Simulation summary

CaF2-type NiSi2 (111) surface, 12.6 Å film
functional: DFT (PBE)
γ_surf: 1.00 J/m²

Cu3TaSeS3 [R3m]
functional: DFT (r2SCAN)
mean clamped-ion dielectric constant: 6.026
isotropically averaged refractive index n(λ → ∞): 2.455

Mo2Se3Te [P3m1], Sb at the Te position, 1 in 4
functional: PBE+D3(BJ)
unit cell dimension a: 3.321 angstrom
c-axis lattice parameter: 12.96 angstrom
average nearest-neighbor distance at the 3-coordinate dopant site: 2.784 angstrom
volume change per atom: -0.684 %

TaW [Pm-3m], neutral antisite Ta on the W sublattice, 32-atom cell
functional: DFT (PBE)
density of states within about 0.4 eV of the Fermi energy: 0.752 states/eV per atom

CsAgF3 [I4/mcm]
functional: DFT (PBEsol)
density of states within about 0.4 eV of the Fermi energy: 0.247 states/eV per atom

Pb3Zr2TiO9 [Pm], P at the O position (site 8 of 9), 5.56% P
functional: DFT (PBEsol)
unit cell dimension a: 4.012 angstrom
b-axis lattice constant: 3.977 angstrom
c-axis lattice parameter: 13.76 angstrom
average nearest-neighbor distance at the 2-coordinate dopant site: 2.729 angstrom
volume change per atom: 5.570 %

rutile GeO2 (100) surface, 4.5 Å film
functional: hybrid DFT (HSE06)
calculated lowest direct bandgap: 4.304 eV
experiment: bulk GeO2 (rutile, P42/mnm): band gap 4.68 eV

ZrSiC2 [R3m]
functional: SevenNet-0 (machine-learned potential)
formation enthalpy: -0.11 eV atom⁻¹